Calculated properties

crystal, symmetry, method, density [g/cm³], energy above competing phases [meV/atom], cohesive energy [eV/atom]
Na3S12Sc7, "C2/m, #12", r2SCAN, 2.81, 3, 5.14